## orthorhombic Cs₂RbMgF₅ (Immm)
r2SCAN results
mean Bader basin volume (Cs): 32.9 Å³
mean Bader basin volume (Rb): 26.8 Å³
mean Bader basin volume (Mg): 4.6 Å³
mean Bader basin volume (F): 15.7 Å³

## tetragonal Sc₄AuIn₃ (P4/mmm)
r2SCAN results
mean Bader basin volume (Sc): 13.1 Å³
mean Bader basin volume (Au): 27.8 Å³
mean Bader basin volume (In): 31.1 Å³

## tetragonal strontium orthostannate (P4₂/ncm)
r2SCAN results
electron density of states mass: 0.40 m_e
effective density of conduction states at 300 K: 6.5e+18 per cm³
distance to the next conduction band: 0.55 eV
hole mass: 5.0 m_e
hole density of states mass: 5.4 m_e
effective density of valence states at 300 K: 3.1e+20 per cm³

## Ta4AuSiC2 (P-6m2)
r2SCAN results
reflectance (450 nm): 48 %
reflectance (550 nm): 52 %
reflectance (633 nm): 54 %
reflectance (650 nm): 56 %

## cubic Au₇Zn (Fm3̄m)
r2SCAN results
states at the Fermi level: 0.30 per eV per atom

## PdSCl4 (C2/c)
r²SCAN+rVV10 shifted to the HSE06 gap results
refractive index at 589 nm (at 31° from c): 1.31
refractive index at 589 nm (along b): 1.42
refractive index at 589 nm (at 45° from a): 1.81

## orthorhombic Ca₂AuIn₃ (Pmm2)
r2SCAN results
mean Bader basin volume (Ca): 14.9 Å³
mean Bader basin volume (Au): 31.3 Å³
mean Bader basin volume (In): 30.7 Å³

## rhombohedral La₃Rh₈Pt (R3̄m)
r2SCAN results
formation energy: -0.63 eV per atom

## orthorhombic PdPt₅Sb₂ (Pbam)
r2SCAN results
reflectance (450 nm): 58 %
reflectance (550 nm): 60 %
reflectance (633 nm): 58 %
reflectance (650 nm): 58 %

## CaCl2-type CaBr2 (Pnnm)
r²SCAN+rVV10 results
mean Bader basin volume (Ca): 13.8 Å³
mean Bader basin volume (Br): 41.0 Å³

## triclinic Mg₂InWO₆ (P1)
r²SCAN+U results
effective density of valence states at 300 K: 1e+21 per cm³
distance to the next valence band of its spin: 2.19 eV
distance to the valence top of the other spin: 2.18 eV

## tetragonal ordered Sr₀.₇₅Ca₀.₂₅Se (P4/mmm)
r²SCAN+rVV10 results
bulk over shear modulus: 1.50
longitudinal sound speed: 4.55 km/s
transverse sound speed: 2.70 km/s
mean sound speed: 2.99 km/s
Debye temperature: 289 K
minimum lattice thermal conductivity: 0.58 W/(m K)